DFT results

At the r2SCAN+rVV10 shifted to the HSE06 gap level, MoS<sub>2</sub>Se<sub>4</sub>V<sub>2</sub> (space group P3m1) shows a refractive index at 589 nm (across c) of 4.09 and a refractive index at 589 nm (along c) of 2.84.
At the r2SCAN+U+rVV10 shifted to the HSE06 gap level, MnH2I2 (space group C2/m) shows a refractive index at 589 nm (at 7° from c) of 1.94, a refractive index at 589 nm (along b) of 2.03 and a refractive index at 589 nm (nearly perpendicular to the bc plane) of 2.05.
At the r2SCAN+U shifted to the HSE06 gap level, the chromium titanium oxide Cr<sub>2</sub>TiO<sub>4</sub> (space group I4<sub>1</sub>/amd) shows a refractive index at 589 nm (across c) of 2.27 and a refractive index at 589 nm (along c) of 2.23.
According to r2SCAN+rVV10 shifted to the HSE06 gap, As<sub>3</sub>Ge<sub>3</sub>K<sub>2</sub> (space group Pnnm) has a refractive index at 589 nm (along a) of 3.86, a refractive index at 589 nm (along b) of 3.28 and a refractive index at 589 nm (along c) of 3.76.
At the r2SCAN shifted to the HSE06 gap level, CdSeF6 (space group R-3) shows a refractive index at 589 nm (across c) of 1.74 and a refractive index at 589 nm (along c) of 1.76.
At the r2SCAN+U shifted to the HSE06 gap level, the radium cobalt niobium oxide Ra<sub>3</sub>CoNb<sub>2</sub>O<sub>9</sub> (space group P-3m1) shows a refractive index at 589 nm (across c) of 2.26 and a refractive index at 589 nm (along c) of 2.23.
At the r2SCAN+rVV10 shifted to the HSE06 gap level, the thallium palladium protactinium sulfide TlPdPaS₃ (space group Cmcm, #63) shows a refractive index at 589 nm (along a) of 3.42, a refractive index at 589 nm (along b) of 3.26 and a refractive index at 589 nm (along c) of 4.13.
At the r2SCAN+rVV10 shifted to the HSE06 gap level, C16H4N2S2F6 (space group P-1) shows a refractive index at 589 nm (at 28° from a) of 1.55, a refractive index at 589 nm (at 28° from b) of 2.05 and a refractive index at 589 nm (at 23° from c) of 2.87.
At the r2SCAN+rVV10 shifted to the HSE06 gap level, the rubidium thallium gold selenide RbTlAu<sub>2</sub>Se<sub>2</sub> (space group Amm2) shows a refractive index at 589 nm (along a) of 3.11, a refractive index at 589 nm (along b) of 2.76 and a refractive index at 589 nm (along c) of 2.96.
At the r2SCAN shifted to the HSE06 gap with spin–orbit coupling level, WMo2Se6 (space group P3m1) shows a refractive index at 589 nm (across c) of 4.65 and a refractive index at 589 nm (along c) of 3.25.
At the r2SCAN shifted to the HSE06 gap level, mercury(II) tetrathiocyanatocobaltate(II) (HgCo(SCN)<sub>4</sub>) (space group I-4) shows a refractive index at 589 nm (across c) of 2.13 and a refractive index at 589 nm (along c) of 1.90.
According to r2SCAN+rVV10 shifted to the HSE06 gap, DyAl3Cl12 (space group P3112) has a refractive index at 589 nm (across c) of 1.65 and a refractive index at 589 nm (along c) of 1.64.
According to r2SCAN+rVV10 shifted to the HSE06 gap, C<sub>7</sub>H<sub>4</sub>Cl<sub>2</sub>N<sub>4</sub> (space group P2<sub>1</sub>/c) has a refractive index at 589 nm (at 18° from a) of 1.58, a refractive index at 589 nm (along b) of 2.00 and a refractive index at 589 nm (at 20° from c) of 2.02.
At the r2SCAN shifted to the HSE06 gap level, the potassium sodium neptunium oxide KNa<sub>2</sub>NpO<sub>4</sub> (space group Fmmm) shows a refractive index at 589 nm (along a) of 1.79, a refractive index at 589 nm (along b) of 1.91 and a refractive index at 589 nm (along c) of 1.93.
At the r2SCAN+rVV10 shifted to the HSE06 gap level, the cesium copper zinc chloride CsCuZn<sub>2</sub>Cl<sub>6</sub> (space group C2/c) shows a refractive index at 589 nm (along b) of 1.68, a refractive index at 589 nm (at 22° from c) of 1.69 and a refractive index at 589 nm (at 28° from a) of 1.71.
At the r2SCAN shifted to the HSE06 gap level, the radium cadmium niobium oxide Ra<sub>3</sub>CdNb<sub>2</sub>O<sub>9</sub> (space group P-3m1) shows a refractive index at 589 nm (across c) of 2.18 and a refractive index at 589 nm (along c) of 2.16.
According to r2SCAN+rVV10 shifted to the HSE06 gap, C<sub>12</sub>H<sub>24</sub>Br<sub>2</sub>N<sub>6</sub>S<sub>3</sub>Zn (space group R3) has a refractive index at 589 nm (across c) of 1.82 and a refractive index at 589 nm (along c) of 1.76.
According to r2SCAN shifted to the HSE06 gap, the potassium bismuth mercury oxide K<sub>3</sub>BiHg<sub>2</sub>O<sub>6</sub> (space group C2/m) has a refractive index at 589 nm (at 38° from c) of 1.99, a refractive index at 589 nm (along b) of 2.05 and a refractive index at 589 nm (at 26° from a) of 2.25.
At the r2SCAN+rVV10 shifted to the HSE06 gap level, C<sub>22</sub>H<sub>22</sub>CoN<sub>4</sub>O<sub>6</sub> (space group P-1) shows a refractive index at 589 nm (at 30° from a) of 1.60, a refractive index at 589 nm (at 25° from b) of 1.69 and a refractive index at 589 nm (at 24° from c) of 2.05.
According to r2SCAN+U shifted to the HSE06 gap, Ba<sub>3</sub>Fe<sub>2</sub>Ge<sub>4</sub>O<sub>14</sub> (space group C2) has a refractive index at 589 nm (nearly perpendicular to the bc plane) of 1.85, a refractive index at 589 nm (along b) of 1.86 and a refractive index at 589 nm (at 7° from c) of 1.94.
At the r2SCAN+rVV10 shifted to the HSE06 gap level, the francium cerium sulfide FrCeS<sub>2</sub> (space group P6<sub>3</sub>/mmc) shows a refractive index at 589 nm (across c) of 2.12 and a refractive index at 589 nm (along c) of 2.05.
At the r2SCAN shifted to the HSE06 gap with spin–orbit coupling level, the cesium platinum carbide Cs<sub>2</sub>PtC<sub>2</sub> (space group P-3m1) shows a refractive index at 589 nm (across c) of 2.16 and a refractive index at 589 nm (along c) of 5.39.
At the r2SCAN shifted to the HSE06 gap level, ClF<sub>4</sub>Fr (space group C2/c) shows a refractive index at 589 nm (at 9° from c) of 1.51, a refractive index at 589 nm (along b) of 1.65 and a refractive index at 589 nm (nearly perpendicular to the bc plane) of 1.74.
At the r2SCAN shifted to the HSE06 gap level, the rubidium rhodium oxide Rb<sub>3</sub>RhO<sub>3</sub> (space group Cmcm) shows a refractive index at 589 nm (along a) of 1.97, a refractive index at 589 nm (along b) of 1.92 and a refractive index at 589 nm (along c) of 1.78.
According to r2SCAN+rVV10 shifted to the HSE06 gap, F<sub>5</sub>ITl<sub>2</sub> (space group P-1) has a refractive index at 589 nm (at 52° from a) of 1.87, a refractive index at 589 nm (at 21° from b) of 2.06 and a refractive index at 589 nm (at 38° from a) of 2.11.
At the r2SCAN+rVV10 shifted to the HSE06 gap level, the strontium manganese tin selenide Sr<sub>2</sub>MnSnSe<sub>5</sub> (space group Cmc2<sub>1</sub>) shows a refractive index at 589 nm (along a) of 3.02, a refractive index at 589 nm (along b) of 2.87 and a refractive index at 589 nm (along c) of 3.19.
According to r2SCAN+U+rVV10 shifted to the HSE06 gap, KTl2MnBr6 (space group P-1) has a refractive index at 589 nm (at 23° from b) of 1.54, a refractive index at 589 nm (at 30° from a) of 1.87 and a refractive index at 589 nm (at 36° from c) of 1.97.
At the r2SCAN shifted to the HSE06 gap level, AgAl(SeO4)2 (space group C2/m) shows a refractive index at 589 nm (along b) of 1.76, a refractive index at 589 nm (at 24° from a) of 1.77 and a refractive index at 589 nm (at 21° from c) of 1.82.
According to r2SCAN shifted to the HSE06 gap, the lithium yttrium chloride LiYCl<sub>4</sub> (space group I4<sub>1</sub>/a) has a refractive index at 589 nm (across c) of 1.83 and a refractive index at 589 nm (along c) of 1.84.
At the r2SCAN+rVV10 shifted to the HSE06 gap level, Se<sub>5</sub>Te (space group C2) shows a refractive index at 589 nm (along a) of 3.93, a refractive index at 589 nm (along b) of 4.03 and a refractive index at 589 nm (along c) of 5.28.
At the r2SCAN shifted to the HSE06 gap level, the magnesium zinc oxide MgZn<sub>2</sub>O<sub>3</sub> (space group Immm) shows a refractive index at 589 nm (along a) of 1.95, a refractive index at 589 nm (along b) of 1.97 and a refractive index at 589 nm (along c) of 1.95.
At the r2SCAN shifted to the HSE06 gap with spin–orbit coupling level, hafnium pentatelluride (HfTe<sub>5</sub>) (space group Cm) shows a refractive index at 589 nm (along a) of 3.80, a refractive index at 589 nm (along b) of 3.42 and a refractive index at 589 nm (perpendicular to the ab plane) of 3.65.